Calculated properties

DFT (r2SCAN) predicts that GdAgTl6 [Fm-3m] has an atomic volume of 26.8 Å³/atom. hybrid DFT (HSE06) gives RuS2 (ruthenium disulfide) [I-4m2] a calculated band gap of 0.89 eV. In the lab, RuS2 (pyrite, Pa-3) shows a band gap of 1.25 eV (n-type). r²SCAN+U gives RbFe(O2)(S2O6) [P2/m] a density ρ of 3.10 g/cm3 and a formation energy with respect to competing phases of 440 meV atom⁻¹. r²SCAN+rVV10 gives LuPS4 [P21/c] a hydrolysis reaction energy ΔE for H2S generation of -0.97 eV per H₂O. r²SCAN+rVV10 predicts that Ca(N3)2 (calcium azide) [Fddd] has a density ρ of 2.28 g/cm3, a formation energy with respect to competing phases of 65 meV atom⁻¹ and a cohesive energy per atom of 4.69 eV/atom. As measured, it has a density of 2.2 g/cm³. hybrid DFT (HSE06) gives CaAl2SiO6 [C2] a calculated direct band gap of 6.57 eV. r²SCAN+U gives NiIrO3 [P-1] an atomic volume of 10.4 Å³/atom. r²SCAN+D4 gives HfONH [Pnma] an atomic volume of 9.2 Å³/atom.